DFT results

With LAK on r2SCAN geometries, we obtain for an In atom (neighbours O at 2.04, 2.09 and 2.30 Å; nearest metal Zn at 3.12 Å; 2.88 Å from the defect) with the most spin in its sphere at an O vacancy holding one H (charge 0; as H on metal; the missing O was bonded to 1 In, 1 Ga and 2 Zn; nearest metals Ga at 1.9 Å, Zn at 2.4 Å, Zn at 2.5 Å, In at 2.9 Å and Ga at 3.4 Å) in a-InGaZnO4 obtained at a quenching rate of 270 K ps⁻¹ (remark: a learned potential made the glass; this form is never the stable one in HSE06) a net s spin on the atom (in its PAW sphere) of 0.208 electrons, a net p spin on the atom (in its PAW sphere) of 0.115 electrons and a net d spin on the atom (in its PAW sphere) of -0.011 electrons.